Calculated properties

formula & space group & case & theory & remark & result \\
\hline
Cr22VReO72 & Cm & - & r²SCAN+rVV10 & - & density ρ 3.19 g/cc; formation energy ΔE_cp relative to the most competing phases 59 meV/atom; cohesive energy per atom 4.80 eV/atom \\
Cs4Rb2C32Te9 & Pmm2 & - & r²SCAN+rVV10 & - & density ρ 3.79 g/cc; formation energy ΔE_cp relative to the most competing phases 39 meV/atom; cohesive energy per atom 6.08 eV/atom; electronic density of states at the Fermi level N(E_F) 0.11 per eV per atom \\
RbErZnSe3 & Cmcm & - & r²SCAN+rVV10 & - & density ρ 5.56 g/cc; formation energy ΔE_cp relative to the most competing phases -9 meV/atom \\
Hf10Ta2Be4HgSi8Te4 & Cmmm & - & r²SCAN+rVV10 & - & density ρ 9.42 g/cc; formation energy ΔE_cp relative to the most competing phases 52 meV/atom; cohesive energy per atom 5.85 eV/atom; electronic density of states at the Fermi level N(E_F) 0.29 per eV per atom \\
Ti3Au3C2 & R-3m & - & r2SCAN & - & bulk elastic modulus 170 GPa \\
LaHfTaO6 & Pna2_1 & - & HSE06 & without LO-TO splitting & highest optical phonon frequency at Γ 852 cm-1 \\
Ta2W9As & P4/nmm & - & PBEsol & - & ΔH_f -0.07 eV/atom \\
Ga7NbO12 & P-1 & - & r2SCAN & - & G-modulus 78 GPa; Young modulus 203 GPa \\
ScNbN & P4/nmm & - & r2SCAN & - & ΔH_f -1.35 eV/atom \\
Mg3Sc2Al8Te8S10 & R-3m & - & DD-r²SCANH with spin-orbit coupling & - & theoretical E_gap 3.16 eV \\
HfCr2 & Fd-3m & - & r2SCAN & - & net magnetic moment μ 0.00 Bohr magnetons per atom \\
Pb3TiO6 & Cmc2_1 & - & HSE06 & - & theoretical direct band gap 2.14 eV; theoretical band-gap energy (incl. SOC) 1.92 eV \\
CsLa7Al4Ge4As2Te2 & R-3m & - & r²SCAN+rVV10 & - & net magnetic moment μ 0.00 Bohr magnetons per atom \\
Ga4SnSb2Se & I-42m & - & r²SCAN+rVV10 & - & G-modulus 31 GPa; Young modulus 79 GPa \\
Ca2MgTe3(100) surface & Cmc2_1 & - & r²SCAN+rVV10 & - & surface formation energy 0.64 J m⁻² \\
Al2GeS(110) surface & I-42d & - & r2SCAN & - & surface formation energy 0.77 J m⁻² \\
Tl2HgCdInTa3O14 & P-1 & - & r²SCAN+rVV10 & - & density ρ 9.38 g/cc; formation energy ΔE_cp relative to the most competing phases 25 meV/atom; cohesive energy per atom 5.46 eV/atom \\
Mg4SnGe11Se24 & R3 & - & r²SCAN+rVV10 & - & ΔH_f -0.50 eV/atom \\
copper aluminium disulphide(011) surface & Pna2_1 & - & r²SCAN+rVV10 & - & surface formation energy 0.78 J m⁻² \\
Sr2Pt2Al & Immm & - & PBEsol & - & bulk elastic modulus 72 GPa \\
Ni6V2O9(1-20) surface & P-1 & - & r2SCAN & - & surface formation energy 1.11 J m⁻² \\
NaLiNd7Al3O16 & Cm & - & r2SCAN & - & ΔH_f -3.37 eV/atom \\
Sr3CdO4 & I-43m & - & HSE06 & - & theoretical E_gap 3.66 eV \\
Ni2Ir & Cmcm & - & r2SCAN & - & density ρ 14.30 g/cc; formation energy ΔE_cp relative to the most competing phases 43 meV/atom; cohesive energy per atom 5.45 eV/atom; electronic density of states at the Fermi level N(E_F) 0.96 per eV per atom \\
CdP2O6N2H6 & P3 & (21-30) surface & r²SCAN+D4 & - & surface formation energy 0.75 J m⁻² \\
W3MoS8 & P-6m2 & interstitial H & the study of a defect (r²SCAN+rVV10, against HSE06's band edges) & - & formation energy of the defect with the Fermi level at mid-gap, under growth conditions that favour it 2.13 eV \\
La4Te3 & I-43d & - & r²SCAN+rVV10 & - & bulk elastic modulus 63 GPa \\
SrBi2O4 & P4_2/mbc & - & a learned potential, on slabs that it relaxed and DFT didn't & - & area-weighted surface energy of the Wulff shape (MLIP-relaxed slabs, no DFT relaxation) 0.48 J m⁻²; area fraction of the dominant facet family in the Wulff shape (MLIP-relaxed slabs, no DFT relaxation) 31 %; Wulff shape flatness (MLIP-relaxed slabs, no DFT relaxation) 1; equilibrium crystal shape (ECS) elongation from MLFF-relaxed slabs without DFT relaxation 1.2; equilibrium morphology sphericity (slabs optimised by ML potential, not by DFT) 0.95 \\
CaNd2Os3Si9 & Fmm2 & - & r2SCAN & - & bulk elastic modulus 122 GPa \\
ZrNbNi6 & P-6m2 & - & r2SCAN & - & net magnetic moment μ 0.00 Bohr magnetons per atom \\
MgHgTe2(01-12) surface & R-3m & - & r²SCAN+rVV10 & perhaps lowered by a distortion & surface formation energy 0.69 J m⁻² \\
alpha-strontium metatantalate & - & - & r2SCAN & - & density ρ 7.64 g/cc; formation energy ΔE_cp relative to the most competing phases -30 meV/atom; cohesive energy per atom 7.16 eV/atom \\